Calculated properties

amorphous In-Zn-O with In:Zn = 1:5, Zn atom (bonded to 4 O at 1.92 to 2.04 Å), defect-free, melt-quenched sample 4 | HSE06 on r2SCAN geometries (remark: such values missed their lab check; a learned potential made the glass) | C_Q(⁶⁷Zn) 23.3 MHz